DFT results

Crystal  Case  Theory  Remark  Average bond length of 4-fold coordinated N at the positive polar surface [angstrom]  Average Bader charge of 4-fold coordinated N on the positive polar surface [e]  Mean metal–OH distance for OH bonded to 1 metal atom at the positive polar face [angstrom]  ⟨q_Bader⟩ for OH coordinated by 1 cation on the positive polar face [e]  Average cation–OH bond length for 2-fold coordinated OH on the positive polar surface [angstrom]  Mean q_Bader of OH bound to 2 cations (P+ surface) [e]
freestanding (0001)-oriented film of wurtzite AlN (P63mc, 2 cation layers thick)  2×2 cell, adsorbates: OH⁻ (positive face) and H⁺ (negative face), coverage 3 per 33 Å² on each face  r2SCAN+rVV10  not checked against measurements; it may have no barrier to the lower form; only metastable  1.90  -2.39  1.76  -0.82  1.90  -0.87